Cs2CaTa6Cl18 in R-3 by DFT (r2SCAN) -> mean Bader charge (Cs) 0.89 e, mean Bader charge (Ca) 1.63 e, mean Bader charge (Ta) 1.44 e, mean Bader charge (Cl) -0.67 e
ZrInBa₂O₆ in Fm3̄m by DFT (r2SCAN) -> mean Bader charge (Ba) 1.59 e, mean Bader charge (In) 1.98 e, mean Bader charge (Zr) 2.62 e, mean Bader charge (O) -1.30 e